Calculated properties

Compound  Method  Spin contribution to the Mn magnetic moment [μB]
Mn₃Al₂Si₃O₁₂ garnet  vdW-DF2  4.27